Computed values

| Formula | Symmetry | Case | Theory | Remark | Computed band gap [eV] |
|---|---|---|---|---|---|
| YFe2GeP | I4mm, no. 107 | -2.4% uniaxial strain along [110] | v2-sregTM | - | 0.00 |
| BaLa2Nb2O9 | I4/mmm, no. 139 | - | DD-RSH-CAM | - | 3.66 |
| CaAgBi | P-6m2, no. 187 | on the lattice of CaAgSb | LDA | - | 0.00 |
| KYIn2Cl6 | R3 | R3 order with 40% unlike pairs | DD-PBE0 | doubtful: a label or description may not fit the structure that was computed | 4.92 |